Computed values

α-quartz O2Si, S atom occupying an O lattice site next to a P atom occupying a Si lattice site, defect charge +1, C1 point symmetry by RPBE at r²SCAN's lattice => average P–O bond length over 3 bonds to the defect P 1.560 Å